Calculated properties

crystal, space group, case, method, remark, result, expt.
cubic ZrO2, -, -, AM05, -, hole mass (harmonic mean over directions) 0.700 m_e, -
Ba2TiPbO6, Amm2, +3.6% biaxial strain in the (100) plane, PBEsol, -, "hole mass (harmonic mean over directions) 1.318 m_e; energy relative to the unstrained cell 15.95 meV/atom; mean in-plane stress, positive in tension 4.716 GPa", -
SnSi2O6, "C222, orthorhombic", -, PBE, doubtful, hole mass (harmonic mean over directions) 1.900 m_e, -
Zn3MoN4, "Pmc2_1, orthorhombic", -, r2SCAN, -, hole mass (harmonic mean over directions) 1.557 m_e; energy relative to the Pmn21 order 146.6 meV/atom, -
LaBi2AlO6, "R3, rhombohedral", -, PW91, doubtful, hole mass (harmonic mean over directions) 2.450 m_e, -
CsBr, Fm-3m, on the lattice of CsCl, LDA, doubtful, hole mass (harmonic mean over directions) 1.272 m_e, -
ZnSe, "P3m1, trigonal", -, PBE, -, hole mass (harmonic mean over directions) 0.230 m_e, ZnSe (F-43m): hole mass = 0.6 m_e (density-of-states)
α-NaAlO2, "R-3m, rhombohedral", ε_biax = +2.4% in the (0001) plane, GLLB-SC, -, hole mass (harmonic mean over directions) 2.178 m_e, -
B2NP, "Cm, monoclinic", ε_biax = +1.5% in the (001) plane, PBEsol, -, "hole mass (harmonic mean over directions) 0.396 m_e; energy relative to the unstrained cell 5.954 meV/atom; mean in-plane stress, positive in tension 7.470 GPa", -
MgZn2O3, "C2/m, monoclinic", -, PBEsol, doubtful, hole mass (harmonic mean over directions) 1.628 m_e, -
Sb2Te3, -, 2D sheet, PBE, doubtful, hole mass (harmonic mean over directions) 0.500 m_e, -
cubic In2Ge2O7, -, -, PBEsol, -, hole mass (harmonic mean over directions) 1.832 m_e, -